Crystal  Space group  System  Theory  Remark  Result
clean (0001) surface of hexagonal La₂O₃  -  C atom (in C2H6N; bonded to 3 H and N, and to La of the surface; C-N 1.47 Å, C-surface La 3.06 Å) of the adsorbed product of the step Hf(NMe2)4 → Hf(NMe2)3* + NMe2*, adsorption density 0.83 nm⁻²  PBEsol ΔSCF on r2SCAN+rVV10 geometries  not checked against measurements; the product may have lower forms; a little less sure, as it converged slowly  core-level shift (CLS) of C 1s referenced to the C atom with 3 H and one N as nearest neighbors in an isolated Hf(NMe2)4 molecule -1.21 eV
pristine rhodium (111) substrate  -  C atom (in CO; bonded to O, and to 3 Rh of the surface; one of 2 alike) of reacted dicobalt hexacarbonyl tert-butylacetylene (split into C10H10Co2O4 (on Rh) and 2 × CO (on Rh)), adsorption density 1.01 nm⁻²  PBEsol ΔSCF on r2SCAN+rVV10 geometries  not checked against measurements; other products may be lower  core-level C 1s binding-energy shift (relative to C bonded to O and Co in gaseous CCTBA, after adding the adsorbate-free surface's work function) -2.48 eV
4H-SiC  P63mc  interstitial Ta, 4H polytype, charge +3, atom: C with 3 Si at 1.86 to 1.98 Å and 1 Ta at 1.93 Å, 1.9 Å from the defect  PBEsol ΔSCF on r2SCAN geometries  such values missed their lab check  C 1s binding energy shift with respect to the corresponding site in the pristine bulk 1.55 eV; ΔEB(C 1s) relative to the perfect-crystal C site average 1.52 eV
pristine tungsten (110) substrate  -  C atom (in C8H23HfN4; bonded to 2 H and N, and to 3 W of the surface) of reacted Hf(NMe2)4 (split into C8H23HfN4 (on W) and H (on W)), adsorption density 0.88 nm⁻²  RPBE ΔSCF on r2SCAN+rVV10 geometries  not checked against measurements; other products may be lower  chemical shift of the carbon 1s binding energy relative to C with 3 H and one N as neighbours in TDMAH vapour, with the surface's pre-adsorption work function added -0.63 eV
α-cristobalite SiO₂(101) surface with 4.9 single silanol groups per nm²  -  C atom (in C9H17HfN2O3; bonded to H, 2 C and Hf; one of 5 alike) of the adsorbed product of the step O-Hf(C5H5)(NMe2)2* + O3 → O-Hf(C5H5)(NMe2)(NMeCH2-OOOH)* (earlier: HfCp(NMe2)3 binds at O-H and loses NMe2 as HNMe2), adsorption density 0.61 nm⁻²  r2SCAN ΔSCF on r2SCAN+rVV10 geometries  not checked against measurements; the product may have lower forms  C 1s ΔBE relative to C bound to H, 2 C and Hf in gaseous CpHf[N(CH3)2]3 0.34 eV; initial-state part of the C 1s shift (relative to C bonded to H, 2 C and Hf in gaseous HfCp(NMe2)3) 0.85 eV; final-state (screening) part of the C 1s shift (relative to C bonded to H, 2 C and Hf in gaseous HfCp(NMe2)3) -0.51 eV
hydroxylated α-Al2O3(0001), with 15.3 bridging OH per nm²  -  C atom (bonded to H, O and 2 C; C-O 1.43 Å, C-C 1.52 Å; one of 3 alike) of intact adsorbed Ti(OiPr)4, coverage 0.73 per nm²  r2SCAN ΔSCF on r2SCAN+rVV10 geometries  not checked against measurements  core-level C 1s binding-energy shift (relative to C bonded to H, O and 2 C in gaseous Ti(OiPr)4) -0.70 eV; initial-state part of the C 1s shift (relative to C bonded to H, O and 2 C in gaseous Ti(OiPr)4) 0.11 eV; final-state (screening) part of the C 1s shift (relative to C bonded to H, O and 2 C in gaseous Ti(OiPr)4) -0.81 eV
Si(100)-(2×1), with one NH2 and one H on each dimer, and every NH2 on the same side of the row  -  C atom (in C9H24HfN3; bonded to 3 H and C; one of 3 alike) of the adsorbed product of the step N-H* + Hf(NEtMe)4 → N-Hf(NEtMe)3* + HNEtMe, coverage 0.85 per nm²  PBEsol ΔSCF on r2SCAN+rVV10 geometries  not checked against measurements; the product may have lower forms  C 1s photoelectron peak shift on the binding-energy scale, taking C bonded to 3 H and one C in vapor-phase TEMAH as zero -0.97 eV
pristine molybdenum (110) substrate  -  C atom (bonded to 3 H and C; one of 2 alike) of intact adsorbed SiMe3(NEt2), adsorption density 0.89 nm⁻²  r2SCAN ΔSCF on r2SCAN+rVV10 geometries  not checked against measurements; the hole is probably overscreened in this small cell; a charge-transfer final state, so the main line may lie higher  core-level C 1s binding-energy shift (relative to C bonded to 3 H and C in gaseous SiMe3(NEt2), after adding the adsorbate-free surface's work function) -0.03 eV; final-state (screening) part of the C 1s shift (relative to C bonded to 3 H and C in gaseous SiMe3(NEt2), after adding the adsorbate-free surface's work function) -1.81 eV